First-principles data

Ge3Si6C (Imm2)
functional: DFT-HSE06
remark: doubtful: the average over energy may be far from the value at the Fermi level itself, and can even change the other way
D(E) averaged from about 0.4 eV below to about 0.4 eV above EF: 0.025 states/eV per atom

Hf8Ti4OsRu3 (I4/mmm)
functional: SevenNet-l3i5 (machine-learned potential)
modulus of rigidity (Hill average): 22.04 GPa
Young's modulus (Voigt–Reuss–Hill average): 62.85 GPa
maximum zone-centre vibrational frequency of the computational cell: 180.5 cm^-1
ν_VRH: 0.426
polycrystalline longitudinal sound velocity: 3.771 km/s
transverse sound velocity vt of the polycrystalline aggregate: 1.357 km/s